Computed values

1. Pnma NiSi(001) on P42/mnm CoF2(110): r2SCAN+rVV10 (remark: this method failed a lab check: work of separation) work of separation 1.22 J/m²
2. hexagonal Li3As(10-11)/tetragonal AlInAs2(100) [zincblende (110)] interface: r2SCAN+rVV10 work of separation 0.93 J/m², shortest distance across 2.44 Å, interface dipole -2.21 eV
3. Cu(111) on ScN(001) (rock salt structure): r2SCAN+rVV10 (remark: this method failed its lab check) work of separation 1.59 J/m², work of adhesion (at most twice the metal's surface energy) 1.59 J/m², contact angle 98 degrees
4. β-MoTe2(001)/monoclinic ZnSiO3(110) interface: r2SCAN+rVV10 (remark: this method failed a lab check: work of separation) work of separation 0.38 J/m²